Compound & Space group & System & Functional & Remark & Result \\
\hline
zinc-blende GaP & F-43m & Sb on Ga's site, net spin 0 μB at charge 0 and 1 μB at charge -1 & DFT-HSE06 & - & transition level ε(0/-1) measured from the VBM 2.15 eV; transition level ε(0/-1) measured down from the CBM 0.11 eV \\
bare TiN (100) substrate & - & C atom (in C2H6In; bonded to 3 H and In; one of 2 alike) of the adsorbed product of the step InMe3 → InMe2* + Me*, adsorbate coverage of 0.86 per nm² & r2SCAN ΔSCF on r2SCAN+rVV10 geometries & its lab check passed, but had no case like this; the product may have lower forms & C 1s binding energy (referenced to the Fermi level, calibrated to one measured line) 283.76 eV \\
hydroxylated monoclinic HfO2(-111), with 2.3 terminal OH, 2.3 bridging OH and 2.3 H2O per nm² & - & reaction O-H* + Zr(NMe2)4 → O-Zr(NMe2)3* + HNMe2 (first ligand exchange), 1.31 nm² cell & rev-vdW-DF2//r2SCAN+rVV10 & r2SCAN+rVV10 missed its lab check on barriers; a barrierless path may exist; includes a rearrangement after desorption; other bonds change too & energetic span of the reaction path, desorption included (largest rise from any state to a later one) 0.01 eV \\
interstitial H in amorphous In-Y oxide (In:Y = 5:1) & - & mean over sites & HSE06 (relaxed in HSE06) & a learned potential made the glass; not checked against measurements; some of its traps are shallow in r2SCAN, and may ionise in a larger cell & reaction energy ΔE for converting the hydride to OH beside two trapped electrons in the -1 charge state -0.45 eV \\
Ta2N & P-3m1 & randomly placed Ru atoms on Ta sites, 12.1 per 100 lattice sites, or 18% of the Ta sites & DFT-PBEsol & - & N(EF) 0.43 states/(eV atom) \\
fluorinated (010)-oriented beta-phase Ga2O3, fluorine areal density 11.6×10¹⁴ cm⁻² & - & ligand transfer F* + BCl3 → Cl* + BFCl2, which hands Cl to a top Ga atom (originally bonded to 3 F and 2 O), surface unit cell of 1.37 nm² & rev-vdW-DF2//r2SCAN+rVV10 & not checked against measurements; the ligand ends on another atom; the surface is metastable, as it has a lower form & ΔE (separated reactants → separated products) -0.89 eV \\
molybdenite (MoS2) & P63/mmc & Mo vacancy paired with O substituting for S (VMo–OS), 2H polytype, at the measured lattice, charge -2, C1 symmetry, further mode above the host's phonon bands: the only one, largest on an S with 1 S and 2 Mo as neighbours & DFT-r2SCAN & the structure may be metastable in r2SCAN & mode frequency (harmonic) 550 cm-1 \\
amorphous oxide with a metal composition of In:Ga:Zn = 3:1:1 & - & In atom (bonded to 6 O; to 5 O without the defect; 2.55 Å from the defect) at interstitial H (charge +1; as a hydroxyl; nearest metals In at 2.3 Å, In at 2.6 Å, In at 2.7 Å, In at 2.9 Å and In at 3.3 Å) & DFT-r2SCAN & such values missed their lab check, which had only other elements; a learned potential made the glass; includes a lasting rearrangement of the glass & ¹¹⁵In nuclear quadrupole coupling constant (C_Q) 190 MHz; EFG asymmetry parameter η 0.33 \\